First-principles data

compound	space group	system	method	E_form of a 5 nm particle from MLFF-relaxed slabs not re-relaxed in DFT [eV atom⁻¹]
NaSi4As5	P2_1/m	-	r2SCAN+rVV10, with faces that a learned potential relaxed and DFT didn't	-0.062
Sr3Ag5	R-3m	-	r2SCAN+rVV10, with faces that a learned potential relaxed and DFT didn't	-0.086
Lu2YC	P6_3mc	-	r2SCAN+D4, with faces that a learned potential relaxed and DFT didn't	-0.104
hexagonal zinc selenide	-	-	r2SCAN+rVV10, with faces that a learned potential relaxed and DFT didn't	-0.715
Y8C3	R-3m	-	r2SCAN+D4, with faces that a learned potential relaxed and DFT didn't	-0.065
Rb2Ba4Mn5TeO18	P-3m1	face: (1 1 6)	r2SCAN+U, with faces that a learned potential relaxed and DFT didn't	-2.143
KBa3TaO6	R-3c	-	r2SCAN, with faces that a learned potential relaxed and DFT didn't	-2.814
Co2Pt3O8	R-3m	-	r2SCAN+U, with faces that a learned potential relaxed and DFT didn't	-0.707
silicon nitride (Si3N4)	C2/m	-	r2SCAN, with faces that a learned potential relaxed and DFT didn't	-0.992
Cs2Cu4Te3S12	R3	-	r2SCAN+rVV10, with faces that a learned potential relaxed and DFT didn't	-0.210
Ru2ZnSi	Fm-3m	-	r2SCAN, with faces that a learned potential relaxed and DFT didn't	-0.122
barium triselenide (BaSe3)	P-42_1m	-	r2SCAN, with faces that a learned potential relaxed and DFT didn't	-1.122